DFT results

the Σ3 (112)[1-10] symmetric tilt grain boundary in bcc Mo, pulled along its normal at 0 K with the lateral lattice held, 20-site bicrystal 2.7 Å across at its narrowest with boundaries 13 Å apart, 450 eV cutoff, strain counted from the clean bicrystal's length; r2SCAN (remark: not fully relaxed); radius of the largest empty sphere between nuclei at 24% strain 2.7 Å; largest lateral slip between neighbouring atoms (at 24% strain) 0.8 Å